Simulation summary

rev-vdW-DF2 predicts that solid Co(acac)(tfac)2 (crystalline molecular solid of P212121 symmetry, 4 formula units per primitive unit cell) has a ρ$_{calc}$ of 1.669 g/cm³, a length of the shortest crystallographic axis of 8.060 Å, a median of the three unit-cell edge lengths of 11.871 Å and a lattice constant along the longest cell axis of 19.312 Å.
r²SCAN gives O on N's site next to interstitial H in wurtzite GaN (space group P63mc) (charge 0) a Ga Bader charge averaged over 2 atoms located 1.6 Å from the center of the defect of 1.63 e, a Ga Bader charge averaged over 2 atoms located 2.7 Å from the center of the defect of 1.67 e, a N Bader charge averaged over 4 atoms located 2.7 Å from the center of the defect of -1.60 e, a q$_{Bader}$(Ga) for one atom 2.8 Å from the defect center of 1.62 e, a q$_{Bader}$(Ga) for one atom 2.9 Å from the defect center of 1.64 e and a q$_{Bader}$(N) for one atom 3.3 Å from the defect center of -1.61 e.
r2SCAN + Landauer transport gives O at the symmetric Σ9 (221)[1$\bar{1}$0] tilt GB in Rh (fcc) (interstitial segregant, 1.15 atoms/nm² of boundary) (remark: this method missed its lab check on pure metals' clean boundaries; may not be converged) an additional specific resistance due to the solute of 0.030 fΩ m², a resistance-area product of 0.434 fΩ m², a 1 − T̄ (T̄ = mean electron transmission probability) of 49.5 % and a specific Landauer conductance (per unit area) of 1.139 ×10¹⁵ S/m².
LDA predicts that Pca2_1 Hf$_{0.5}$Zr$_{0.5}$O$_{2}$:(Al,Si) with 12.5% Al and 6.25% Si on the cation sublattice and 3.12% charge-compensating V_O on the O sublattice (fully relaxed, single Hf$_{13}$Zr$_{13}$Al$_{4}$Si$_{2}$O$_{62}$ SQS) has an average clamped static dielectric constant of 24.5, a static k value along the long a-axis at fixed strain of 20.2, a static dielectric tensor component ε$_{22}$ at constant strain of 26.1 and a static dielectric constant along the polar c axis at fixed strain of 27.2.
r²SCAN gives an O atom (bonded to 2 In and 2 Zn; 3.81 Å from the defect) at interstitial H (charge -1; as a hydroxyl; nearest metals In at 2.5 Å, Ga at 2.6 Å, Ga at 2.7 Å, In at 2.8 Å and Ga at 2.9 Å) in InGaZnO$_{4}$ with an amorphous structure (remark: such values missed their lab check; a learned potential made the glass; metals trap two of the electrons, and in HSE06 such forms are almost never as stable as charge +1) a ¹⁷O NMR quadrupolar coupling parameter C_Q of -3.30 MHz and an electric field gradient asymmetry parameter of 0.41.
HSE06 on r2SCAN+rVV10 geometries predicts that indium-doped GaN, rocksalt phase, doping level 50% of cation sites (fully relaxed, single Ga$_{24}$In$_{24}$N$_{48}$ SQS) (remark: not checked against measurements) has a valence band offset relative to the wurtzite phase (anion-aligned) of 0.25 eV and a conduction-band offset relative to the wurtzite phase, aligned at the anions of 0.22 eV.
HSE06-D3(BJ)//r2SCAN+rVV10 predicts that the reaction Zn(CH3)2(g) → ZnCH3* + CH3* (dissociative adsorption; ZnCH3 goes to the Ga atom and CH3 to the As atom) at the two atoms of one dimer (bare Ga and bare As) on bare GaAs(001)c(4×4)α slab (middle dimer in its block, cell area 1.28 nm²) (remark: r2SCAN+rVV10 missed its lab check on barriers; a barrierless path may exist; a lower path may exist) has a barrier height referenced to the adsorbed state of 0.58 eV, a TS energy vs. separated reactants of -0.03 eV, a reverse activation energy from an intermediate of 1.45 eV and an overall activation energy, largest rise from any state to a later one of 0.58 eV.
LDA on rescaled PBEsol geometries gives the step edge parallel to [001] between (110) terraces of cubic wolfram (space group No. 229) (no reconstruction, monolayer-high) (remark: not checked against measurements; not resolved from the numerical error) a step-step repulsion strength A (energy per length A/w² at step spacing w) of -235 meV Å.
r2SCAN-D4//ωB97X-D3(BJ) predicts that the gas-phase dissociation GeEtCl3 → GeCl3 + C2H5 (remark: not checked against measurements) has a dissociation energy at 0 K of 2.93 eV.
optB88-vdW//rev-vdW-DF2 predicts that the reaction W((CH3)3CN)(N(CH3)2)* → W(N(CH3)2)* + (CH3)3CN* on Si-terminated tetragonal WSi2(112) (remark: this method puts whole depositions too far uphill) has a reaction energy with each species adsorbed separately of 0.28 eV.
rev-vdW-DF2 gives the transfer of one hydrogen atom from adsorbed CH$_{3}$C(CH)(CH$_{2}$)NH$_{2}$ to the Mo/N-terminated β-Mo$_{2}$N(001) surface to leave adsorbed CH$_{3}$C(C)(CH$_{2}$)NH$_{2}$ (remark: this method missed its lab check) a forward activation barrier from the adsorbed reactant of 0.28 eV.
HSE06 predicts that La on Hf's site in monoclinic HfO2 (space group P21/c) (charge 0, spin 1/2, about C1 symmetry, nucleus: Hf with 7 O at 2.02 to 2.29 Å, 3.89 Å from the atom with the most spin) has an atomic spin population (Voronoi partitioning) of 0.005 electrons, a p-projected spin magnetization within the atom's PAW sphere of 0.001 electrons and an integrated d spin density inside the atomic PAW sphere of 0.002 electrons.